Calculations on epsilon-TaN (No. 189) with LAK yield a computed bandgap energy of 0.00 eV. In the lab, it shows a band gap of 0 eV (ε, hexagonal, a metal, no gap). Calculations on WS2 (No. 194) with GW (G₀W₀@LDA) yield a computed bandgap energy of 1.36 eV. In the lab, it shows a band gap of 1.35 eV (2H, bulk).